First-principles data

O vacancy near the interface of SiO2 on Si0.5Ge0.5(001) strained to Si, z = 2.7 Å into a-SiO2 (z = 0 at interface 1), bonding neighbors: 2 Si | HSE06 (remark: one site in one model; shallow levels aren't counted) | stable charge state across the Si0.5Ge0.5 band gap 0.00 e